Computed values

According to DFT (PBEsol), the (010) surface of Mg2SnO4 (space group Pbam) (14.7 Å film) has a calculated band gap of 3.00 eV.

At the r²SCAN+rVV10 level, the (010) face of CuSe₂ (copper diselenide) (space group Pnnm) (15.6 Å thick film) (remark: doubtful: it includes the strain energy of another functional's geometry) shows a surface energy of 0.45 J/m².